Calculated properties

## bare TiN(100), reaction MoOF4 → MoOF3* + F* at a full inhibitor layer of acetylacetone (enol) (bound by Hacac → C5H7O2* + ½ H2; 3.4 per nm²), less one molecule per cell,, 1.78 nm² cell, gas at 10 Pa
transition-state theory on rev-vdW-DF2//r2SCAN+rVV10 results
remark: not checked against measurements; its electronic state is in doubt; with estimated vibrations
log10 of the reaction probability per collision (400 °C): 0.0

## bare Mo(110), reaction MoCl5 → MoCl4* + Cl* at a full inhibitor layer of 1-hexene (bound by BuCHCH2 → C6H11* + ½ H2; 0.7 per nm²), 1.54 nm² cell, gas at 10 Pa
transition-state theory on optB88-vdW//r2SCAN+rVV10 results
remark: not checked against measurements; an upper limit; with estimated vibrations
log10 of the reaction probability per collision (400 °C): 0.0

## bare ruthenium(0001), reaction ethanedithiol → C2H5S2* + H* (by S-H scission; ethanedithiol = 1,2-ethanedithiol), 1.01 nm² slab cell, gas phase at 10 Pa
transition-state theory on rev-vdW-DF2//r2SCAN+rVV10 results
remark: this method missed its lab check on sticking probabilities; an upper limit; no saddle was found
log10 of the reaction probability per collision (250 °C): 0.0